First-principles data

| Compound | System | Method | Remark | Stable charge across the gap of In0.5Ga0.5As [e] |
|---|---|---|---|---|
| an O vacancy near the interface of Al2O3 on As-terminated In0.5Ga0.5As(001) | 3.6 Å into the amorphous Al2O3 from interface 2, the lower As-terminated (001) face of In0.5Ga0.5As against Al2O3, at a site bonded to 3 Al | TASK | one site in one model; shallow levels aren't counted; includes a wider rearrangement of the stack; a lower structure may be missing | 2 |